Simulation summary

surface reaction SiH(ads) → H(ads) + Si(ads) on Ru(101̄1) | optB88-vdW//rev-vdW-DF2 (remark: the same calculation in rev-vdW-DF2 missed its lab check; the saddle is mainly another motion than the bond's breaking) | Ea from the adsorbed reactant 0.54 eV
rutile TiO2 with 1 Ge for Ti in 8 formula units, (001) film at -2% biaxial strain, space group C2/m, the ideal rutile cell's axes a ≤ b | PBEsol on r2SCAN+rVV10 geometries (remark: this method missed its lab check) | high-frequency dielectric constant along a 7.11 | high-frequency relative permittivity ε∞ in the b direction 7.11 | high-frequency dielectric constant along c 8.15
an isolated pair of neutral Mn and Te atoms, lowest electronic state found, relative to the separate atoms | scalar-relativistic Hartree-Fock (remark: not checked against measurements) | interatomic potential energy U(r) at r = 0.7 Å 648.4 eV | interatomic potential energy U(r) at r = 0.8 Å 408.2 eV | interatomic potential energy U(r) at r = 0.9 Å 267.3 eV | interatomic potential energy U(r) at r = 1 Å 177.2 eV | interatomic potential energy U(r) at r = 1.1 Å 117.7 eV | interatomic potential energy U(r) at r = 1.2 Å 77.83 eV
gaseous SeMe, name: methylselenium | ωB97M-V//ωB97X-D3(BJ) | proportion of Se 4p character in the vertically ionised molecular orbital 95 % | rms radius of the hole orbital for vertical ionization 1.5 Å
amorphous SiO₂ with 4.1 OH/nm², reaction O-H* + MoCl5 → O-MoCl4* + HCl at a full inhibitor layer of methanesulfonic acid (bound by MeSO3H + OH* → CH3SO3* + H2O; 3.4 per nm²), 1.45 nm² cell | rev-vdW-DF2//r2SCAN+rVV10 (remark: not checked against measurements; one patch of a glass that a learned potential made; the slab has a lower form) | reaction energy to the adsorbed products, relative to the separated reactants 1.78 eV | ΔE, separated reactants → separated products 1.30 eV
gaseous W(NH3)⁺, sextet, cation of: amminetungsten | ωB97X-D3(BJ) | ZPVE 1.055 eV | lowest harmonic vibrational frequency 446 cm⁻¹ | highest harmonic vibrational frequency 3532 cm⁻¹
a-In₂O₃, O atom (bonded to 4 In at 2.10 to 2.21 Å), defect-free, quenched sample 1 | LAK on r2SCAN geometries (remark: such values missed their lab check; a learned potential made the glass) | ¹⁷O C_Q 1.97 MHz
elementary step NH₃* + F* → NH₂* + HF* on Co/Si-terminated CoSi(100) | optB88-vdW//rev-vdW-DF2 (remark: not checked against measurements) | energy of reaction with all species adsorbed separately 1.20 eV
an isolated pair of neutral Ne atoms, lowest electronic state found, spin-unrestricted | scalar-relativistic PBE0 (remark: unlike r2SCAN's) | difference between the numbers of majority- and minority-spin electrons at 0.4 Å 0.00
HfO2 in Pca21, interstitial H, charge 0, spin 1/2, about C1 symmetry, nucleus: O with 4 Hf at 2.11 to 2.25 Å, 2.58 Å from the atom with the most spin | r2SCAN on HSE06 geometries (remark: this charge is never the stable one; the electron may be partly the host's own) | ¹⁷O CQ -1.33 MHz | site spin magnetisation (Voronoi-cell integration) 0.034 electrons
amorphous In-Zn oxide (In:Zn = 1:2), In atom (neighbours O at 2.09, 2.12, 2.13, 2.15 and 2.18 Å; nearest metal Zn at 3.03 Å; 6.41 Å from the defect) at an O vacancy holding one H (charge 0; as H on metal; the missing O was bonded to 1 In and 2 Zn; nearest metals Zn at 1.8 Å, Zn at 2.0 Å, In at 2.1 Å, In at 3.2 Å and Zn at 3.3 Å) | HSE06 on r2SCAN geometries (remark: a learned potential made the glass; it may ionize in a larger cell; this form is never the stable one in HSE06) | s-channel spin population in the atom's projector augmented-wave sphere 0.005 electrons | p-electron spin moment of the atom within its PAW sphere 0.002 electrons | local d spin magnetization in the PAW sphere 0.001 electrons
Mo5Si3 in I4/mcm, off-center N on Mo's site, the 4b Mo site | RPBE (remark: not checked against measurements) | relative formation energy of N (most stable site = 0) under extreme Mo-rich conditions, at which a native defect forms at no energy cost 0.97 eV | relative formation energy of N (most stable site = 0) under extreme Si-rich conditions, at which a native defect forms at no energy cost 0.00 eV | E_f − E_f,min for N sites at mid-range chemical potentials 0.14 eV
a free-standing (101) film of 5 cation layers cut from rutile (P42/mnm) SnO2, bare | r2SCAN+rVV10 (remark: not checked against measurements) | effective CN in cation plane 1, numbered from the surface inward and averaged over both faces 4.8 | effective CN in cation plane 2, numbered from the surface inward and averaged over both faces 6.0 | effective CN in cation plane 3, numbered from the surface inward and averaged over both faces 6.0
pristine NiAl(110), surface Ni atom (bonded to 6 Al and 4 Ni, and to As of the adsorbate; level with the adsorbate-free surface's top heavy atom) beside intact adsorbed AsH3, coverage 1.08 per nm² | r2SCAN ΔSCF on r2SCAN+rVV10 geometries (remark: its lab check passed, but had no case like this; at best metastable, as a reacted form is lower) | Ni 2p3/2 BE (vs. EF, one-point calibration to experiment) 852.98 eV | Ni 2p3/2 CLS relative to the substrate component 0.11 eV | Ni 2p3/2 BE shift from the substrate line (initial-state part only) 0.22 eV | final-state (screening) contribution to the Ni 2p3/2 binding energy shift from the substrate line -0.11 eV
reaction Mo(N(CH3)2)* + H* → Mo* + HN(CH3)2* on Si-terminated tetragonal MoSi2(112) | harmonic transition-state theory on rev-vdW-DF2 (remark: this method missed its lab check on barriers; the saddle is only one stage's, and another may be higher; DFT didn't follow the whole path) | log₁₀(k1/s⁻¹), forward step, per site with θ = 1 for each adsorbed reactant, T = 200 °C -3.2 | log₁₀(k1/s⁻¹), forward step, per site with θ = 1 for each adsorbed reactant, T = 300 °C -0.2 | log₁₀(k1/s⁻¹), forward step, per site with θ = 1 for each adsorbed reactant, T = 400 °C 1.9 | lg(k_rev/s⁻¹) at 300 °C, site-normalised, unit coverages 6.6
antiparallel-stacked ZrSe₂ bilayer (interlayer sliding, AbC AcB → AbC BaC), under a vertical pressure of 1 GPa, sites lettered from the bottom, anions in capitals | rev-vdW-DF2 (remark: the same calculation in r2SCAN+rVV10 missed its lab check; sensitive to the choice of valence shells) | shear soliton width (Frenkel-Kontorova model) 3.60 nm